Calculated properties

Q: What does RPBE on r2SCAN geometries give for vacancy-mediated Os diffusion in niobium diboride [P6/mmm, #191] (substitutional on the Nb site, paired with V_Nb) (remark: not checked against measurements; activation energies built on it missed their lab check)?
A: The migration energy in the (001) plane is 4.47 eV, the upper bound on the barrier to 3D long-range migration, E<sub>m</sub> is 7.12 eV and the energy of the highest solute–vacancy exchange transition state above the lowest-energy solute–vacancy pair is 2.74 eV.

Task: estimate the PBEsol result for diffusion of the O interstitial or interstitialcy in bulk WC-type TaN (remark: not checked against measurements).
Answer: activation barrier for migration 3.60 eV